Simulation summary

A surface Ru atom (bonded to 9 Ru, and to Cl and Ti of the adsorbate; 0.1 Å above the adsorbate-free surface's top heavy atom) beside the adsorbed product of the step TiCl2* → TiCl* + Cl* (earlier: TiCl4 dissociates at its bond to Cl, then the fragment gives Cl to the face) on uncovered (0001) face of ruthenium (0.99 nm⁻² coverage) was studied in RPBE ΔSCF on r2SCAN+rVV10 geometries (remark: its lab check passed, but had no case like this; the product may have lower forms), where its Ru 3d5/2 core-level binding energy relative to EF (calibrated against one experimental peak) equals 279.75 eV and its Ru 3d5/2 core-level shift with respect to the substrate line equals -0.24 eV.
Within r2SCAN ΔSCF on r2SCAN+rVV10 geometries, a surface Ru atom (bonded to 6 Al and 4 Ru, and to C of the adsorbate; level with the adsorbate-free surface's top heavy atom; one of 2 alike) beside reacted CF (split into C (on Al and Ru) and F (on Al and Ru)) on bare RuAl(110) (coverage 1.00 per nm²) (remark: its lab check passed, but had no case like this; its calibration, in a metal, may not carry over; other products may be lower) is found to have a Ru 3d5/2 core-level binding energy relative to EF (calibrated against one experimental peak) of 279.17 eV.
A Ru atom (bonded to 7 C, and to 4 Mo of the surface) of intact adsorbed (2,4-dimethylpentadienyl)(ethylcyclopentadienyl)ruthenium on uncovered (110) face of molybdenum (0.89 nm⁻² coverage) was studied in r2SCAN ΔSCF on r2SCAN+rVV10 geometries (remark: its lab check passed, but had no case like this; partly dissociated, with a bond stretched by over 18%; its calibration, in a metal, may not carry over; less sure for a transition metal in a compound), where its Ru 3d5/2 core-level binding energy relative to EF (calibrated against one experimental peak) equals 279.76 eV.